compound & symmetry & functional & result & experiment \\
\hline
NiSb$_{2}$ & I4/mcm, tetragonal & DFT (r2SCAN) & formation energy 0.2 eV per atom & NiSb2 (ε, Pnnm): formation enthalpy = -74.1 kJ/mol \\
CsCl-type TlBr & - & a fit to the RPA's screening (on r²SCAN's bands) & inverse range of the screening 1.18 Å⁻¹ & - \\
K$_{3}$Ac$_{2}$Te$_{4}$I & P2$_{1}$/m, monoclinic & r²SCAN+rVV10 & volume 49 Å³ per atom & - \\
Rb$_{2}$MnCl$_{5}$ & P4/mmm, tetragonal & r²SCAN+U & net magnetic moment 0.0 μB per atom & - \\